Calculations on the Cl-transfer step from adsorbed ZnCl2 to the Cu(111) surface, ZnCl2* → ZnCl* + Cl* with rev-vdW-DF2 (remark: this method missed its lab check; the saddle is mainly another motion than the bond's breaking) yield an E_TS − E_IS, with the adsorbed reactant as initial state of 0.04 eV and an energy of the activated complex relative to the reactant in the gas phase of -1.23 eV.

With ωB97X-D3(BJ), we obtain for the gas-phase reaction HF + Si(OH)(OSiH3)3 → H2O + SiF(OSiH3)3 (second reactant: a molecular model of a lone silanol; surface modeled: silica) an interatomic distance R(H-O) of the newly created bond in the first product of 0.96 Å, a Mayer's bond order for the new hydrogen-oxygen bond in the first-listed product of 1.00, a r_Si–F (new bond in product 2) of 1.58 Å, a MBO of the newly formed Si–F bond in product 2 of 1.22 and a net charge on the second product's reaction-site silicon from Hirshfeld population analysis of 0.63 e.

Calculations on the reaction of surface-bound MoO(NH2)(OH) with one hydrogen adatom that leaves MoO(NH2) and H2O adsorbed on the Mo/N-terminated (001) face of beta-phase Mo2N with harmonic transition-state theory on RPBE//rev-vdW-DF2 (remark: the saddle is only one stage's, and another may be higher; a much lower path may exist; DFT didn't follow the whole path) yield a log10 of the forward rate coefficient in s⁻¹ per surface site at 200 °C, for unit coverages of the reactants of -4.1, a log10 of the forward rate coefficient in s⁻¹ per surface site at 300 °C, for unit coverages of the reactants of -1.2, a log10 of the forward rate coefficient in s⁻¹ per surface site at 400 °C, for unit coverages of the reactants of 0.9 and a common logarithm of the rate constant of the back reaction in s⁻¹ per site, at 300 °C and unit coverages of 3.6.

With DFT-r2SCAN, we obtain for an O atom (bonded to 4 In; 2.86 Å from the defect) at an O vacancy holding two H (charge 0; as two H on metals; the missing O was bonded to 2 In and 2 Ga; nearest metals Ga at 2.1 Å, In at 2.1 Å, Ga at 2.2 Å, In at 2.5 Å and Ga at 3.3 Å) in amorphous ternary oxide containing indium and gallium in a mole ratio of 3 to 1 (remark: such values missed their lab check; a learned potential made the glass) a ¹⁷O QCC (C_Q) of 1.62 MHz and a quadrupolar asymmetry parameter η_Q of 0.29.

With RPBE + a wind-force scattering model, we obtain for the jump of one host Pd atom into a neighboring Pd vacancy in PdAl (space group P213) (3 Å jump with fractional vector 0.2, -0.3, 0.5) (remark: the same calculation in r2SCAN missed its lab check; its sign is often wrong in transition metals) a wind effective valence times resistivity, K, with the current parallel to the atomic jump (negative sign for a wind force along the electron flow) of -248 μΩ-cm.

Calculations on one impact of a neutral 6.8 eV Xe atom on bare Pt(111) (incident at 30° from the normal, on a line that passes 1.11 Å from Pt at the top and 1.77 Å from Pt at the top, slab at 0 K, depths below the host's highest atom, negative above it) with r2SCAN molecular dynamics (remark: one trajectory, not a mean) yield a distance of the incident particle from the nearest target atom 1.3 fs into the simulation of 4.47 Å, a distance of the incident particle from the nearest target atom 24 fs into the simulation of 3.89 Å, a distance of the incident particle from the nearest target atom 44.4 fs into the simulation of 3.41 Å, a distance of the incident particle from the nearest target atom 65 fs into the simulation of 3.01 Å, a distance of the incident particle from the nearest target atom 86.3 fs into the simulation of 2.61 Å and a distance of the incident particle from the nearest target atom 117.8 fs into the simulation of 2.18 Å.

With r2SCAN on r2SCAN+rVV10 geometries, we obtain for a C atom (bonded to 2 O and C) of intact adsorbed acetic acid on hydroxylated (-111) face of monoclinic-phase ZrO2 bearing 4.5 bridging OH groups per square nanometer (coverage 0.75 × 10¹⁴ cm⁻²) (remark: at best metastable, as a reacted form is lower; a bond of the surface opens) a Q_Bader of C (ground state) of 1.63 e.

Calculations on the reaction tmm* → CH2C(CH)CH2* + H* on Al-terminated θ-CuAl2(001) (tmm: trimethylenemethane) with rev-vdW-DF2 (remark: not checked against measurements; the surface itself rearranges) yield a reaction energy with each species adsorbed separately of 0.76 eV.